Computed values

| crystal | case | functional | remark | log10 of the uptake rate on Cu(111) over that on SiO2 (150 °C) |
|---|---|---|---|---|
| clean Cu(111) surface versus an a-SiO₂ surface with 4.1 OH groups per nm² | initial uptake of HfCl4 after the inhibitor 1,2,4-triazole (100 Pa; a full layer wherever it stays), under 10 Pa of precursor | transition-state theory on rev-vdW-DF2//r2SCAN+rVV10 (no better than guessing on published processes) | this method missed its lab check on sticking probabilities; first steps on ideal surfaces, not a film's selectivity; one patch of a glass that a learned potential made; the slab has a lower form; this approach missed its lab check on selectivity; uptake on Cu(111) is rough | 0.1 |